Calculations on the reaction [C6H5O3P]H* + Ru(EtCp)2 → [C6H5O3P]Ru(EtCp)* + EtCpH (Ru(EtCp)2 = bis(ethylcyclopentadienyl)ruthenium) at a full inhibitor layer of phenylphosphonic acid (bound by PhPO3H2 + OH* → PC6H6O3* + H2O; 3.4 per nm²), less one molecule per cell, on amorphous SiO$_2$ with 4.1×10¹⁴ OH/cm² (10 Pa gas pressure, 1.45 nm² cell) with transition-state theory on optB88-vdW//r²SCAN+rVV10 (remark: not checked against measurements; an unconfirmed saddle; one patch of a glass that a learned potential made; the separated products may be too high; the slab has a lower form; with estimated vibrations) yield a log10 of the net rate per site in s⁻¹, ignoring competing reactions (150 °C) of -19.3, a log10 of the net rate per site in s⁻¹, ignoring competing reactions (250 °C) of -16.3 and a log10 of the net rate per site in s⁻¹, ignoring competing reactions (350 °C) of -14.2.